DFT results

r²SCAN+D3(BJ) predicts that a two-dimensional crystal of I2LaO2Y (space group Imma, No. 74) (1-layer) has an enthalpy of formation of -3.14 eV atom⁻¹.
HSE06@PBE gives a (100) slab of HgSe3Zn2 (space group Imm2, No. 44) (6.1 Å thick film) a theoretical bandgap of 2.34 eV.
RPBE predicts that a (100) slab of HfTe8W (space group P422, No. 89) (13.2 Å thick film) has a N(E) within ~0.2 eV of EF of 0.585 states/eV per atom.
r²SCAN gives CaMo2O8Pb (space group I-4, No. 82) a theoretical largest energy gap near the Fermi level of 3.064 eV and a theoretical energy gap between occupied and unoccupied states of 3.064 eV.
HSEsol predicts that O6PbSnSrTi (space group F-43m, No. 216) (remark: doubtful: it includes the strain energy of another functional's geometry) has an alloy formation enthalpy from the Fm-3m parent compounds Pb2TiSnO6 and Sr2TiSnO6 of -0.863 meV atom⁻¹.
PBE gives the (010) surface of MgZn2O3 (space group Imm2) (4.9 Å film) a VBM depth below vacuum of 5.86 eV.
MACE-MPA-0 (machine-learned potential) predicts that neutral V_Ga (next to 1 As and 3 Sb) in AlAs2Ga3Sb2 (space group P3m1, No. 156) (32 atoms per supercell, pure elements as reference) has an E_form of 1.57 eV.
PBE predicts that the (100) surface of Cd2Hg3SeTe4 (space group Imm2) (6.8 Å film) has an electron affinity (EA) of 4.07 eV.
PBE predicts that a (0001) slab of phenacite-type Ge3N4 (7.8 Å thick film) has a surface energy σ of 1.92 J/m².
LDA predicts that the (110) surface of B2 RhAl (space group Pm-3m) (4.2 Å film) has a WF of 4.86 eV.
optB86b-vdW gives AlSe4V (space group P2/m, No. 10) a theoretical bandgap of 0.00 eV.
PBE+D3 predicts that neutral Se_Sb (site 3 of 3) in InSb3Se3Te3 (space group P1, No. 1) (30 atoms per supercell, pure elements as reference) has an E_form of 1.11 eV.
PBE gives neutral V_P in zinc blende AlP (space group F-43m, No. 216) (54-atom host supercell) a mean outward relaxation of the nearest neighbours around the defect of -0.152 Å and a displacement d_max of the most displaced host atom of 0.152 Å.
HSE06@PBE gives a (11-20) slab of Al3InN4 (space group P3m1, No. 156) (8.0 Å thick film) a theoretical Eg^dir of 2.522 eV.
PBE gives a (010) slab of AlAs4Ga3 (space group Cm, No. 8) (7.9 Å thick film) an electron affinity (EA) of 3.66 eV.
PBE+D3(BJ) gives neutral V_Mo (site 3 of 3) in Mo3S8W (space group Pmm2, No. 25) (24 atoms per supercell, pure elements as reference) an E_form of 6.75 eV.